Crystal, Space group, Method, Total infrared intensity [km/mol], Highest polar longitudinal frequency [cm-1]
KNbO3, Amm2, r²SCAN, 9306, 826
CaSbO3, #146, r²SCAN, 4294, 707
CsBr2F, #123, r²SCAN+rVV10 and r²SCAN, 1402, 298
AlBiO3, #99, r²SCAN, 5063, 781